amorphous As12Ge11.5Se76.5
functional: a learned potential
ρ_mass: 4.082 g/cc
atomic number density ρ0: 31.61 atoms/nm³
average coordination: 2.352

amorphous Ag–Si–Sb–Se (24 at.% Ag, 10 at.% Si, 13 at.% Sb and 53 at.% Se)
functional: r2SCAN+rVV10
remark: a learned potential made the glass
mass density ρm: 5.584 g/cc
Young's modulus (Y): 26.5 GPa
mean coordination number ⟨r⟩: 3.71
average bond length d_avg: 2.629 Å
formation energy: -0.216 eV atom⁻¹

amorphous HfSrON (25.1 at.% Hf, 15.4 at.% Sr, 47 at.% O and 12.5 at.% N)
functional: r2SCAN+rVV10
remark: a learned potential made the glass
mass density ρm: 7.453 g/cc
Young's modulus (Y): 96.9 GPa
average cation coordination number: 5.89
average bond length d_avg: 2.295 Å
formation energy: -3.13 eV atom⁻¹

amorphous Y52Ti48 oxide
functional: r2SCAN+rVV10
remark: a learned potential made the glass
mass density ρm: 4.631 g/cc
Young's modulus (Y): 114 GPa
average cation coordination number: 6.15
average bond length d_avg: 2.149 Å
formation energy: -3.64 eV atom⁻¹

amorphous Si0.071B0.726N0.202:H (16 at.% H, 2.294 g/cm3)
functional: r2SCAN+rVV10
remark: a learned potential made the glass
Young's modulus (Y): 242 GPa
mean coordination number ⟨r⟩: 4.79
average bond length d_avg: 1.735 Å
formation energy: -0.181 eV atom⁻¹
mean normal stress (positive in compression): 3.2 GPa

amorphous Sn-Zn-In-O (cation ratio Sn:Zn:In = 44:36:20)
functional: r2SCAN with HSE06's shift
remark: a learned potential made the glass
refractive index n at λ = 633 nm: 2.075

amorphous hafnium zirconium aluminum oxide (Zr/(Hf+Zr+Al) = 0.4, Al/(Hf+Zr+Al) = 0.06)
functional: r2SCAN with HSE06's shift
remark: a learned potential made the glass
theoretical optical band gap Eg from the Tauc plot: 5.24 eV
refractive index n at λ = 633 nm: 2.118

amorphous Ga–As–Sb–Se (7 at.% Ga, 16 at.% As, 18 at.% Sb and 59 at.% Se)
functional: r2SCAN+rVV10
remark: a learned potential made the glass
mass density ρm: 4.846 g/cc
Young's modulus (Y): 18.8 GPa
mean coordination number ⟨r⟩: 2.60
average bond length d_avg: 2.518 Å
formation energy: -0.205 eV atom⁻¹

amorphous SiCN (atomic ratio Si:C:N = 46:15:39, 2.972 g/cm3)
functional: r2SCAN with HSE06's shift
remark: a learned potential made the glass; this method failed a lab check: refractive index
refractive index n at λ = 633 nm: 2.395

amorphous SiCaON (31.4 at.% Si, 8.3 at.% Ca, 38.6 at.% O and 21.7 at.% N)
functional: r2SCAN with HSE06's shift
remark: a learned potential made the glass
theoretical optical band gap Eg from the Tauc plot: 5.35 eV
refractive index n at λ = 633 nm: 1.727

amorphous Ga–Ge–Se–S (14 at.% Ga, 25 at.% Ge, 11.6 at.% Se and 49.4 at.% S)
functional: r2SCAN+D3
remark: a learned potential made the glass
formation energy: -0.400 eV atom⁻¹

amorphous Zn-doped In2O3 (7 cation % Zn)
functional: r2SCAN with HSE06's shift
remark: a learned potential made the glass
refractive index n at λ = 633 nm: 2.160